Within r2SCAN, ordered Mg0.25Zn0.75MoO4 (C2, no. 5) is found to have a ΔE_mix vs. P2/c ZnMoO4 and P2/c MgMoO4 of -0.298 meV atom⁻¹.